r²SCAN+rVV10 gives monolayer AgBiP2Se6 in the CuInP2S6 structure (relaxed from a polar start, dipole up) (remark: this method missed its lab check) a height of the mobile cation above the layer's middle of 0.240 Å. GGA-PBEsol gives indium(III) phosphide (InP) in P6_3mc, hexagonal (wurtzite phase, under pure shear stress on the (0001) plane in the [1-100] direction) a true shear stress (at 21% shear strain) of 4.44 GPa, a true shear stress (at 24.5% shear strain) of 4.76 GPa, a true shear stress (at 28% shear strain) of 4.95 GPa, a true shear stress (at 31.5% shear strain) of 4.92 GPa and a true shear stress (at 35% shear strain) of 4.58 GPa. HSE gives Ge dangling bond back-bonded to three Ge atoms, plus added F, near the nitrided GeO2/Ge(001) interface (Ge side of interface 2, d = 0.9 Å) (remark: one site in one model; one charge is only metastable; a lower structure may be missing; the defect moves or rebonds away from this site; this method missed its lab check) a transition level above valence band of Ge (0/-1) of 2.84 eV. rev-vdW-DF2//r²SCAN+rVV10 predicts that the etch step *Zr + *OH + HCl(g) + H2O(g) → *Zr-Cl + H2O(g) + H2O(g) (HCl turning OH into H2O, with H2O as the proton's relay) on monoclinic-phase ZrO2(001) hydroxylated to 7.5 bridging OH per nm² (computational cell spanning 1.07 nm² in the surface plane) (remark: not checked against measurements; a better way to the gas may need less) has a desorption energy of both gaseous products of 1.74 eV.